Calculated properties

We ran r2SCAN+rVV10 on the reaction O-H* + Y(MeCp)3 → O-Y(MeCp)2* + MeCpH (Y(MeCp)3 = tris(methylcyclopentadienyl)yttrium) at a full inhibitor layer of aniline (bound by aniline + OH* → C6H6N* + H2O; 4.2 per nm²), less one molecule per cell, on non-crystalline HfO2 with 6.7 surface OH groups per square nanometer (surface cell area 1.19 nm²) (remark: a surface atom is drawn up, over an unknown barrier; an unconfirmed saddle; one patch of a glass that a learned potential made) and found that its H–C distance between the reacting atoms in the transition state is 1.31 angstrom, its Y–O distance between the reacting atoms in the transition state is 2.40 angstrom, its O–H distance between the reacting atoms in the transition state is 1.32 angstrom, its reacting yttrium–carbon distance at the transition state, shortest of 5 is 2.87 angstrom and its reacting yttrium–carbon distance at the transition state, longest of 5 is 3.81 angstrom.
When the reaction O-H* + Ru(tmm)(CO)3 → O-Ru(CO)3(tmm·H)* (Ru(tmm)(CO)3 = tricarbonyl(trimethylenemethane)ruthenium) at a full inhibitor layer of benzoic acid (bound by PhCOOH + OH* → C7H5O2* + H2O; 3.4 per nm²), less one molecule per cell, on amorphous SiO2 with 4.1 OH per nm² (1.45 nm² cell) is calculated with r2SCAN+rVV10 (remark: one patch of a glass that a learned potential made; the slab has a lower form), the H–C distance between the reacting atoms in the transition state is 1.23 angstrom, the Ru–O distance between the reacting atoms in the transition state is 3.09 angstrom, the O–H distance between the reacting atoms in the transition state is 1.62 angstrom and the Ru–C distance between the reacting atoms in the transition state is 2.44 angstrom.